α-bismuth telluride, ruthenium on the bismuth site, atoms exchanged with reservoirs of the pure elements
functional: rev-vdW-DF2 with HSE06 band edges
remark: not checked against measurements
formation energy ΔE$_f$ with the Fermi level at the center of the bandgap: 1.55 eV
thermodynamically stable charge state at E$_F$ = E$_{VBM}$ + E$_g$/2: -1 e

Ag solute at the (11$\bar{2}$1)[1$\bar{1}$00] STGB in hcp Ru, segregant areal density 1.19 nm^-2
functional: RPBE
remark: the same calculation in r2SCAN missed its lab check
ΔE$_{seg}$ of the lowest-energy segregation site vs. the most stable bulk Ru site (negative = favourable): -0.46 eV

amorphous In-Ga-Zn oxide (In:Ga:Zn = 4:1:1), In atom (neighbours O at 2.14, 2.14, 2.15, 2.19 and 2.22 Å; H at 2.06 Å; nearest metal In at 3.19 Å; 2.06 Å from the defect) at an O vacancy holding one H (charge +1; as H on metal; the missing O was bonded to 3 In; nearest metals In at 2.1 Å, In at 2.2 Å, In at 2.2 Å, In at 3.0 Å and In at 3.5 Å)
functional: r2SCAN
remark: not checked against measurements; a learned potential made the glass; without the cell's charged background, about 0.2 eV higher per unit of positive charge; with the core hole its sign may differ
initial-state contribution to the In 1s binding energy shift from the average over In atoms in the defect-free film: 0.43 eV
initial-state indium 1s core-electron binding energy minus that of the same atom without the defect: 0.48 eV

MoO$_2$I$_2$(ads) on B-precovered Mo(321) with an B areal density of 16.2 × 10^14 cm⁻², A = 1.11 nm²
functional: optB88-vdW//rev-vdW-DF2
remark: the same calculation in rev-vdW-DF2 missed its lab check on clean surfaces; it may split as it lands; the search may have missed a lower arrangement of the layer
adsorption energy (negative values indicate binding): -3.63 eV

hydrolytic Si–O bond scission of Si(OH)$_2$–O in cyclic Si(OH)$_2$O(SiH$_2$O)$_4$ (cluster model for SiO$_2$), aided by NH$_3$, in water, 3 additional explicit H₂O, etchant at 1 mol L⁻¹, associative reaction path
functional: LC-ωPBE-D3(BJ)/SMD//B3LYP-D4
remark: this method missed its lab check
Gibbs free energy of the reactant complex relative to the separated reactants at 25 °C: -2.1 kJ mol⁻¹
Gibbs free energy of the first transition state (Si-O bond formation and H transfer) relative to the separated reactants at 25 °C: 41.8 kJ mol⁻¹
ΔG of the adduct intermediate with respect to the separate reactants at 25 °C: 33.2 kJ mol⁻¹
Gibbs energy at 25 °C of the second transition state, where the silicon–oxygen bond breaks, referenced to infinitely separated reactants: 57.8 kJ mol⁻¹
Gibbs free energy of the product complex relative to the separated reactants at 25 °C: 11.9 kJ mol⁻¹

α-cristobalite SiO$_2$(101) with a single-silanol density of 4.9 nm⁻², band of the O-H stretch of weakly hydrogen-bonded OH bonded to Si (one mode per cell) at the reacting site before the step O-SiMe3* + SiH2Cl2 → O-SiH2Cl* + SiMe3Cl (earlier: SiMe3(NMe2) binds at O-H and loses NMe2 as HNMe2), simulation cell of 1.6 nm²
functional: PBEsol
remark: not checked against measurements
IR intensity per cell with the field normal to the surface: 16 km/mol

the gas-phase protolysis SnCl4 + CH3CH(CH3)OH → Sn(CH3CH(CH3)O)Cl3 + HCl
functional: ωB97M-V//ωB97X-D3(BJ)
remark: this method missed its lab check on activation energies; the saddle lies below the separated products
enthalpic barrier at 298 K from infinitely separated reactants along the singlet reaction path: 37.8 kJ mol⁻¹

ZnS (space group F-43m), S vacancy at the intrinsic stacking fault on (111), charge 0
functional: r2SCAN
remark: not checked against measurements
segregation energy at the site closest to the fault plane (negative = bound): -0.001 eV
minimum segregation energy among sites near the fault, negative if attractive: -0.007 eV

wurtzite AlN (space group P63mc), Be on Al's site next to C on N's site, charge +1, spin 1/2, about Cs symmetry, nucleus: N with 4 Al at 1.85 to 1.91 Å, 3.16 Å from the atom with the most spin, mean of 2 alike
functional: HSE06
remark: this charge is never the stable one
¹⁴N principal hyperfine coupling constant (smallest in magnitude): 3.96 MHz
intermediate-magnitude principal value of the ¹⁴N hyperfine tensor: 3.99 MHz
largest-magnitude principal value of the ¹⁴N hyperfine tensor: 10.2 MHz
part of the ¹⁴N hyperfine constant a$_{iso}$ due to core-electron spin polarization: -1.89 MHz

interstitial B near the interface of amorphous Al2O3 on amorphous InGa3Zn2O8, 1.4 Å into the amorphous InGa3Zn2O8 from interface 2, bonded to 4 O at charge +3, bonded to 1 Ga + 2 O at charge +1
functional: TASK
remark: one site in one model; a metastable level in HSE06; the glass itself may hold the carrier; includes a wider rearrangement of the stack; the defect moves or rebonds away from this site; the same calculation in HSE06 missed its lab check
(+2/+1) charge transition level above the VBM of amorphous InGa$_3$Zn$_2$O$_8$: 0.61 eV

RuAl(110) with 4.0 F per nm² on its terrace, etch step *RuF2 + *F → RuF3(g) (the Ru is an adatom, and takes F from the terrace), cell area 1.00 nm²
functional: r2SCAN+rVV10
remark: not checked against measurements; a higher saddle may lie on the way; its electronic state is in doubt; r2SCAN+rVV10's magnetism here may be an artefact
barrier for the reverse step, starting from the adsorbed products: 0.18 eV

cubic scandium oxide (space group Ia$\bar{3}$, No. 206), complex of an oxygen monovacancy and a hydrogen interstitial defect, charge +1, C1 symmetry, local vibrational mode: the 2nd highest of 3
functional: HSE06 at r2SCAN's lattice
remark: the H fills the vacancy
ν$_{harm}$: 945 1/cm

a-In-Ga-O (cation ratio In:Ga = 2:1), Ga atom (bonded to 5 O at 1.87 to 2.14 Å), pristine, quenched model 8
functional: r2SCAN
remark: such values missed their lab check; a learned potential made the glass
⁷¹Ga NMR quadrupolar coupling parameter C_Q: 15.4 MHz
quadrupolar asymmetry parameter η$_Q$: 0.55

(001)-oriented polar orthorhombic ZrO$_2$ (space group Pca2_1) between short-circuited titanium-terminated TiN(111) electrodes, 8 cation planes thick, rock-salt TiN strained to fit the film, abrupt single-domain model, polarization counted from cubic fluorite, with 1 O removed for each outermost cation at its top interface, polarized toward the top interface
functional: PBEsol on r2SCAN+rVV10 geometries
remark: the same calculation in HSE06 missed its lab check; a band edge is near the Fermi level in r2SCAN+rVV10, so carriers may spill into the film; electrons in the film probably pin an interface's barrier; the film became distorted at an interface
electron barrier height for polarization directed away from the interface: 0.73 eV
electron injection barrier at the electrode to which the polarization points: 0.16 eV
p-type Schottky barrier with polarisation pointing away from the interface: 3.13 eV
E$_F$ − E$_V$ at the interface that the polarisation points towards: 3.70 eV

monoclinic ZrO2 (space group P21/c), Sr on Zr's site next to Ta on Zr's site, charge -2, spin 1/2, about C1 symmetry, nucleus: O with 3 Zr at 2.07 to 2.36 Å and 1 Ta at 2.27 Å, 2.27 Å from the atom with the most spin
functional: DD-PBE0 on HSE06 geometries
isotropic ¹⁷O HFCC: -0.25 MHz
anisotropic ¹⁷O hyperfine coupling constant b (A∥ = a + 2b): -3.37 MHz
Voronoi spin population of the atom: 0.036 electrons

free-standing ZrO$_2$ slab (parent phase: polar orthorhombic Pca21, orientation: (111), cation layers: 6), P along c, 1 × (+OH⁻ positive face, +H⁺ negative face), 2 Y-for-Zr substitution and 1 V_O per 46 Å² surface cell, dopants in the first cation layer at the P-tail face
functional: r2SCAN+rVV10
remark: this method missed its lab check; includes a lasting rearrangement of the host
ΔE$_{seg}$ of Y from the middle of the slab (favorable if < 0): -0.662 eV per Y

gas-phase dissociation TiCl3(dmae)⁺ (rearranged) → TiCl2(dmae) + Cl⁺, dmae: 2-dimethylaminoethoxo
functional: ωB97M-V//ωB97X-D3(BJ)
remark: not checked against measurements
fragmentation energy at 0 K: 8.06 eV

near-interface N vacancy complexed with 2 H atoms for Si$_3$N$_4$ on the polar faces of GaN, Si$_3$N$_4$/GaN interface 2, nitrogen-polar (000$\bar{1}$) orientation of the GaN, 6.0 Å into the GaN
functional: r2SCAN
remark: one site in one model; its depth differs with its charge; this method missed its lab check
gallium-hydrogen bond length, charge state +3: 1.842 Å
harmonic Ga-H bond-stretching frequency, q = +3: 980 1/cm
harmonic Ga–deuterium stretch wavenumber, q = +3: 698 1/cm
anharmonic Ga-D stretch wavenumber at charge state +3: 686 1/cm

gaseous TaBr4, name: tantalum tetrabromide
functional: binary-encounter-Bethe (BEB) theory on G0W0 levels//ωB97X-D3(BJ)
remark: not checked against measurements
maximum total electron ionization cross section σ$_{max}$: 21.8 Å²
electron kinetic energy at the ionisation cross-section peak (E$_{peak}$): 61 eV

HfZrO$_4$ (HZO) (space group Pc, No. 7), oxygen divacancy, two O sites: 2 Hf + 1 Zr at d̄ = 2.11 Å, and 2 Hf + 2 Zr at d̄ = 2.19 Å, M = 1 μB (q = -1), 0 μB (q = -2), metastable at q = -1
functional: HSE06
remark: one charge is never the lowest (negative U)
offset ΔQ of the potential energy curve minima for charge states -1 and -2: 5.03 amu^½ Å
largest shift in atomic position between the relaxed -1 and -2 charge states: 0.45 Å

3C-silicon carbide (space group F$\bar{4}$3m, No. 216), complex of boron on the carbon site and boron on the silicon site, 3C polytype, charge -1, C3v symmetry, local vibrational mode: the highest of 2, mostly of atoms other than the defect's B and B, in a phonon gap
functional: r2SCAN
remark: its lab check passed, but had no case like this
ν$_{harm}$: 723 1/cm

the gas-phase protolysis SiH2I2 + (CH3)2NNH2 → SiHI2NHN(CH3)2 + H2
functional: transition-state theory with Eckart tunneling on ωB97M-V//ωB97X-D3(BJ)
remark: this method missed its lab check on rates
log10 of the per-collision reaction probability at 100 °C in the high-pressure limit: -24.6
log10 of the per-collision reaction probability at 200 °C in the high-pressure limit: -21.0
log10 of the per-collision reaction probability at 300 °C in the high-pressure limit: -18.5
log10 of the per-collision reaction probability at 400 °C in the high-pressure limit: -16.7

Al at the Σ5 symmetric tilt GB in bcc W with boundary plane (310) and tilt axis [001], replacing W, 1.26 solute atoms per nm²
functional: LAK + Landauer transport
remark: the same calculation in r2SCAN missed its lab check on pure metals' clean boundaries; may not be converged
additional specific resistance due to the solute: 0.23 fΩ m²
area-specific resistance: 1.52 fΩ m²
R̄: 53.7 %
Landauer conductance per unit area: 0.3542 ×10¹⁵ S/m²

first-order saddle point along the gas-phase silylation pathway from SiH$_3$N(CH$_3$)$_2$ + Si$_2$Cl$_6$ to CH$_3$N(CH$_3$)SiH$_2$SiCl$_3$ + SiHCl$_3$, singlet-state reaction
functional: ωB97X-D3(BJ)
magnitude of ν$_{imag}$: 213 1/cm
internuclear distance R(Si–Si) of the extra bond between the two reacting species: 2.76 Å
MBO(Si–Si) for the extra bond between the two reactants: 0.32
net Hirshfeld charge on the first reactant moiety: 0.22 e